reaction intermediate for Ge–Si bond cleavage by NH2O⁻ in the SiGe cluster model Ge(SiH3)3-SiH3 in aqueous solution, 3 further explicit waters, etchant at 1 mol/L, direct path with no adduct; at this point: with the bond broken and a new group on the center / ωB97M-V/SMD//B3LYP-D4 / WBI of the Ge–Si bond to the leaving group: 0.03 / net atomic charge of the germanium centre from intrinsic atomic orbitals: 0.28 e / intrinsic atomic orbital (IAO) charge of the departing silicon: -0.26 e / Wiberg bond order (WBO) of the new germanium–oxygen bond: 0.65